Computed values

When Ba2Zn2(AsO4)2(TeO3) (P21/c) is calculated with PBE0, the computed direct gap E_g^dir is 6.11 eV, the crystal density is 4.96 g/cm^3 and the energy relative to competing phases is -2 meV atom⁻¹.
We ran HSE06 on Ru2SeS3 (P21) and found that its computed direct gap E_g^dir is 1.80 eV and its computed SOC-corrected band gap is 1.48 eV.
When Ag8In7IrTe8Se8 (C2) is calculated with HSE06, the computed direct gap E_g^dir is 0.71 eV.
When K2ZnO2 (No. 72) is calculated with HSE06, the computed direct gap E_g^dir is 3.82 eV.
We ran r2SCAN on Pb3(BO3)2 (No. 12) and found that its computed direct gap E_g^dir is 3.35 eV.
We ran HSE06 on orthorhombic AgTaO3 and found that its computed direct gap E_g^dir is 3.36 eV, its crystal density is 9.19 g/cm^3 and its energy relative to competing phases is 9 meV atom⁻¹. Experiment gives AgTaO3 (perovskite type) a density of 9.244 g/cm³ (X-ray cell volume).
We ran HSE06 on RbClF (No. 139) and found that its computed direct gap E_g^dir is 4.66 eV.
When In2V2O7 (No. 12) is calculated with HSE06, the computed direct gap E_g^dir is 1.28 eV.
When InGaSnO5 (No. 10) is calculated with HSE06, the computed direct gap E_g^dir is 3.32 eV and the computed SOC-corrected band gap is 3.32 eV.
We ran HSE06 on Sb3O2Se3 (I4/mmm) and found that its computed direct gap E_g^dir is 0.13 eV and its computed SOC-corrected band gap is 0.07 eV.
We ran HSE06 on YWN2 (P-1) and found that its computed direct gap E_g^dir is 0.75 eV and its computed SOC-corrected band gap is 0.28 eV.
We ran HSE06 on scheelite-type HfSiO4 (I41/a) and found that its computed direct gap E_g^dir is 6.89 eV and its computed SOC-corrected band gap is 6.71 eV. In experiments on HfSiO4 (amorphous), the band gap is 6.0 eV.